When Hf3Ta4C6Cl2 (P-3m1) is calculated with r2SCAN+rVV10, the volume is 13.2 Å³/atom.